Within HSE, a substitutional Ti impurity at the Zr site in monoclinic ZrO$_2$ (charge -1, spin 1/2, about C1 symmetry, nucleus: Ti with 7 O at 2.03 to 2.34 Å, part of the defect and with the most spin) (remark: transition-metal guests' couplings missed their lab check; the orbital term is left out, and may be large) is found to have an axial ⁴⁷Ti hyperfine coupling b (A∥ = a + 2b) of 16.6 MHz. Mg6 cluster adsorbed on clean TaC(100) (unreacted adsorbed state) was studied in r2SCAN+rVV10 (remark: this method missed its lab check; a larger cell may hold a lower, longer shape), where its energy of the heaped or upright form less the flat-lying form equals 1.38 eV. Within LDA, polar Pca2₁ ZrO$_2$ with cation-site fractions of 3.12% Sr and 3.12% W (fully relaxed, one Zr$_{30}$SrWO$_{64}$ SQS, uniform shift-across (SA) switching path through Pbcm, O passing through the cation planes) (remark: the same calculation in r2SCAN+rVV10 missed its lab check; real films switch at far lower fields) is found to have an intrinsic coercive field from the path's steepest slope (forward) of 14.8 MV/cm and an intrinsic coercive field from the path's steepest slope (backward) of 16.3 MV/cm. The reaction O-Ta(NtBu)(NEtMe)2* + H2O → O-Ta(NtBu)(NEtMe)(OH)* + HNEtMe (co-reactant's ligand exchange; following O-H* + Ta(NtBu)(NEtMe)3 → O-Ta(NtBu)(NEtMe)2* + HNEtMe; the grafted Ta is bonded to one O of the surface) on α-cristobalite SiO$_2$(101) surface with 4.9 single silanol groups/nm² (simulation cell of area 1.63 nm²) was studied in r2SCAN+rVV10 (remark: this method missed its lab check on barriers; a higher saddle may lie on the way; a lower path may exist; the path ends above the lowest product, and the step's own rise may be far lower; the reference surface relaxed to a lower form), where its overall barrier (largest rise from any state to a later one, desorption included) equals 1.01 eV. Within DD-r2SCAN, a substitutional W impurity at the Hf site in o-HfO$_2$ [Pca2$_1$] (M$_{tot}$ = 0 μ_B at q = +2, M$_{tot}$ = 1 μ_B at q = +1) (remark: such values missed their lab check) is found to have a vertical emission energy if radiative (electron capture at charge +2) of 2.55 eV, a vertical photoionization energy (electron release from charge +1) of 4.58 eV, a vertical emission energy if radiative (hole capture at charge +1) of 2.29 eV and a vertical photoionization energy (hole release from charge +2) of 4.32 eV. Within RPBE on r2SCAN geometries, vacancy-mediated Ca diffusion in HfN [Fm-3m] (occupying the Hf lattice site, associated with a missing Hf atom) (remark: not checked against measurements) is found to have a solute-vacancy binding energy (positive if they attract) of 0.03 eV. Within LAK on r2SCAN geometries, an O atom (neighbours Ga at 1.96 Å (which has 4 O), Ga at 1.98 Å (4 O), Zn at 1.98 Å (4 O), Zn at 2.24 Å (4 O); 2.81 Å from the defect) at an O vacancy (charge +2; the missing O was bonded to 2 Ga and 2 Zn; nearest metals Zn at 2.1 Å, Ga at 2.5 Å, Zn at 2.5 Å, Ga at 3.3 Å and Ga at 3.3 Å) in amorphous multicomponent oxide with In, Ga and Zn cations in a mole ratio of 1:3:6 (remark: such values missed their lab check; a learned potential made the glass; includes a lasting rearrangement of the glass) is found to have a quadrupole coupling C_Q of ¹⁷O of 3.23 MHz and a field-gradient asymmetry η of 0.68. the reaction TiCpCl3* → TiCpCl2* + Cl* on Al-terminated γ-TiAl(110) precovered with 17.5 Al per nm² (1.37 nm² cell) was studied in harmonic transition-state theory on rev-vdW-DF2 (remark: this method missed its lab check on clean surfaces' barriers; may be too fast, as any rise to the separated fragments isn't counted), where its log10 of the reaction probability per collision from the gas (300 °C) equals 0.0. An ordered monolayer of the carboxylic acid C9H18O2 (R-COOH → RCOO* + ½ H2, R = octyl) on uncoated beta-Mo$_2$N(001) (5.54 molecules/nm², 1 per cell) was studied in r2SCAN+rVV10 on rev-vdW-DF2 geometries (remark: not checked against measurements; r2SCAN+rVV10's magnetism here may be an artefact; the uncoated surface has a lower, rebuilt form), where its reaction energy per molecule (from the uncoated surface and the gas, negative if favourable) equals -3.24 eV. Within GGA-PBEsol, polar orthorhombic (Pca21) HfO2 with Ba on 3.12% of the cation sites and Ta on 6.25% of the cation sites (stress-free, one quasi-random Hf29Ta2BaO64 cell) (remark: not checked against measurements) is found to have a lattice constant a of 5.246 Å, a lattice constant b of 5.037 Å and a lattice constant c of 5.063 Å. The band of the C-C stretch of CH3 bonded to C (mixed with the antisymmetric Si-N stretch of NH bonded to two Si; the higher in wavenumber of 2 such; one mode per cell) at the reacting site after the step Ru(dmbd)(CO)3 → Ru(dmbd)(CO)2* + CO (dmbd = 2,3-dimethylbutadiene) on β-Si$_3$N$_4$(0001) with 6.0 NH$_2$/nm² and 6.0 NH/nm² (simulation cell of 1.5 nm²) was studied in r2SCAN+rVV10 (remark: the product may have lower forms), where its mean length of the stretching bonds equals 1.499 Å, its Cartesian force constant between the bond's two atoms (along the bond) equals 20.5 eV/Å² and its share of the named motion in the band equals 25 %. A substitutional Co impurity at the Ge site in zinc-blende Ge$_{0.5}$Si$_{0.5}$ (ordered structure, neutral charge state with 1 unpaired electron, defect concentration 1×10²⁰ cm⁻³) was studied in PBEsol (partly with r2SCAN force constants) + T-matrix and Boltzmann transport (remark: the same calculation in r2SCAN missed its lab check; leaves out scattering by the defect's spin or reorientation; rough, as its electronic state depends on the k-points; the real, disordered material conducts heat much less well), where its mean phonon-defect scattering rate from the force-constant change alone (0.5 THz) equals 0.27 ns⁻¹, its mean phonon-defect scattering rate from the force-constant change alone (1 THz) equals 8.0 ns⁻¹, its mean phonon-defect scattering rate from the force-constant change alone (1.5 THz) equals 210 ns⁻¹, its mean phonon-defect scattering rate from the force-constant change alone (2 THz) equals 90 ns⁻¹, its mean phonon-defect scattering rate from the force-constant change alone (3 THz) equals 83 ns⁻¹ and its mean phonon-defect scattering rate from the force-constant change alone (4 THz) equals 73 ns⁻¹.